Compound  Functional  Remark  Result
the reaction Si3H8* + F* → SiH3SiH2SiH2* + HF* on Si-terminated C49-TiSi2(021) (axes a < c < b)  harmonic transition-state theory on rev-vdW-DF2  this method missed its lab check on barriers; the surface itself rearranges; a lower path, on which other bonds change too, may exist; a much lower path may exist  log10 of the backward rate constant in s⁻¹ (300 °C, per site at unit coverages) -0.2
the reaction WOCl4* + Si* → WOCl3* + SiCl* on Si-terminated tetragonal WSi2(112)  harmonic transition-state theory on RPBE//rev-vdW-DF2  the surface itself rearranges; the saddle has no imaginary mode on a rigid slab; the barrier may be far too high, as the path may not begin at the reactant's lowest pose  log10 of the backward rate constant in s⁻¹ (300 °C, per site at unit coverages) 3.6
dissociation of adsorbed SiF₃I into SiF₂I* and F* on Si-terminated TaSi₂(101̄2)  harmonic transition-state theory on RPBE//rev-vdW-DF2  a lower path, on which other bonds change too, may exist  log10 of the backward rate constant in s⁻¹ (300 °C, per site at unit coverages) 0.2; log10 of the reaction probability per collision from the gas (300 °C) -15.3
Nb(CH₃O)₄(ads) → Nb(CH₃O)₃(ads) + CH₃O(ads) on NbSi₂(101̄2) with Si termination  harmonic transition-state theory on RPBE//rev-vdW-DF2  no saddle was found on the path  log10 of the backward rate constant in s⁻¹ (300 °C, per site at unit coverages) 7.3